DFT results

Compound; Space group; Case; Functional; Remark; Result
tetragonal RbNa₂TaSe₄; I4̄2m, No. 121; at 8 GPa; r2SCAN+D3(BJ); -; "lowest optical phonon frequency at Γ (imaginary shown as negative) -35.69 cm⁻¹; average ε∞ 5.091; orientationally averaged refractive index in the long-wavelength limit 2.256; Δn (ne − no) -0.057"
orthorhombic WSnO₄; Pnna, No. 52; +1.5% biaxial strain in the (001) plane, other dimensions held; DFT (PBEsol); -; lowest optical phonon frequency at Γ (imaginary shown as negative) 25.14 cm⁻¹
rhombohedral Y₂GeS; R3̄m, No. 166; -; PET-OMAD-S (machine-learned potential); -; lowest optical phonon frequency at Γ (imaginary shown as negative) 137.3 cm⁻¹
AlB2-type ZrB2; P6/mmm; -; DFT (PBEsol); -; lowest optical phonon frequency at Γ (imaginary shown as negative) 463.1 cm⁻¹
rhombohedral Ba₂NF; R3̄m, No. 166; -; r2SCAN+D4; -; lowest optical phonon frequency at Γ (imaginary shown as negative) 56.73 cm⁻¹
rhombohedral Ba₃Sb₂S₄Te₂; R3̄m, No. 166; -; r2SCAN+rVV10; -; lowest optical phonon frequency at Γ (imaginary shown as negative) 19.14 cm⁻¹
monoclinic MgGeSb₂O₈; C2/m, No. 12; -; MACE-MPA-0+D3(BJ) (machine-learned potential); -; lowest optical phonon frequency at Γ (imaginary shown as negative) 96.48 cm⁻¹
tetragonal VCuAu₂; I4̄m2, No. 119; -; r2SCAN meta-GGA; not the ground state; lowest optical phonon frequency at Γ (imaginary shown as negative) -192.9 cm⁻¹
trigonal NbSn₃S₈; P3̄m1, No. 164; -; r2SCAN+rVV10; -; lowest optical phonon frequency at Γ (imaginary shown as negative) -73.70 cm⁻¹
monoclinic Sc₂InAlN₄; C2/m, No. 12; -0.8% uniaxial strain along [100]; r2SCAN meta-GGA; -; lowest optical phonon frequency at Γ (imaginary shown as negative) 158.3 cm⁻¹
tetragonal Fe₃Ga₂Al; P4/mmm, No. 123; -; BEEF-vdW; -; lowest optical phonon frequency at Γ (imaginary shown as negative) 136.1 cm⁻¹
monoclinic SbNS₂F₆; C2/m, No. 12; at 1 GPa; r2SCAN+D3(BJ); -; lowest optical phonon frequency at Γ (imaginary shown as negative) 65.74 cm⁻¹
hexagonal Sc₃CoAl₃Ge₂; P6̄2m, No. 189; -; SevenNet-l3i5 (machine-learned potential); -; lowest optical phonon frequency at Γ (imaginary shown as negative) 121.2 cm⁻¹
orthorhombic Pt₄AgTiCu₄; Pmmm, No. 47; -4.5% biaxial strain in the (100) plane; r2SCAN meta-GGA; -; lowest optical phonon frequency at Γ (imaginary shown as negative) 47.26 cm⁻¹
MgPd2Sn; Fm-3m; -; HSE06 hybrid DFT; -; lowest optical phonon frequency at Γ (imaginary shown as negative) 96.32 cm⁻¹
Al3AsSb2; P3m1; -; PET-MAD-S 1.6 (machine-learned potential); -; "lowest optical phonon frequency at Γ (imaginary shown as negative) 48.97 cm⁻¹; κl,avg (300 K) 31.95 W m-1 K-1; phonon thermal conductivity κph in the plane normal to c at 300 K 34.33 W m-1 K-1; lattice contribution to the c-axis thermal conductivity at 300 K 27.18 W m-1 K-1; average κL at 300 K (isotopically pure) 32.52 W m-1 K-1"